DFT results

| Compound | Symmetry | System | Method | Be vacancy migration barrier along the lowest-energy path (machine-learning potential) [eV] |
|---|---|---|---|---|
| RuBe3 | No. 59 | ion: Be, by: vacancy, directions: 1 | a learned potential (on structures that it relaxed and DFT didn't) | 0.62 |